Computed values

Formula & Space group & Case & Functional & Work function φ [eV] \\
\hline
Ag$_8$Ge (100) & No. 139 & film thickness 12.9 Å & DFT-r2SCAN & 4.11 \\